Calculated properties

crystal & symmetry & functional & result \\
\hline
U$_3$K$_3$GeS$_8$ & No. 166 & r2SCAN+rVV10 & D(E$_F$) with spin-orbit interaction 0.28 per eV per atom \\
Ni$_2$AgTe$_3$ & No. 164 & r2SCAN & D(E$_F$) with spin-orbit interaction 0.24 per eV per atom \\
V2MnCoIr2Al2 & P-4m2 & r2SCAN & D(E$_F$) with spin-orbit interaction 0.51 per eV per atom; cohesive energy with SOC 5.26 eV per atom \\
Ca3AgAl3Sn2 & P-62m & r2SCAN & D(E$_F$) with spin-orbit interaction 0.22 per eV per atom \\
Au$_2$Ba$_{13}$ & No. 2 & r2SCAN & D(E$_F$) with spin-orbit interaction 0.96 per eV per atom \\
TiHf$_5$N$_5$ & No. 12 & r2SCAN & D(E$_F$) with spin-orbit interaction 0.34 per eV per atom; cohesive energy with SOC 7.06 eV per atom \\
Zr2Ir3Ga & P63/mmc & r2SCAN & D(E$_F$) with spin-orbit interaction 0.72 per eV per atom \\
Pt$_5$Hf$_3$ & No. 123 & r2SCAN & D(E$_F$) with spin-orbit interaction 0.39 per eV per atom; cohesive energy with SOC 6.62 eV per atom \\
AuCu & No. 74 & r2SCAN & D(E$_F$) with spin-orbit interaction 0.26 per eV per atom \\
Sn$_4$Cu$_8$Sr$_3$ & No. 186 & r2SCAN & D(E$_F$) with spin-orbit interaction 0.36 per eV per atom \\
Pd$_4$TiSr$_2$Sb$_3$ & No. 115 & r2SCAN & D(E$_F$) with spin-orbit interaction 0.51 per eV per atom \\
ZnPt$_2$Mg$_8$ & No. 71 & r2SCAN & D(E$_F$) with spin-orbit interaction 0.34 per eV per atom; cohesive energy with SOC 2.74 eV per atom \\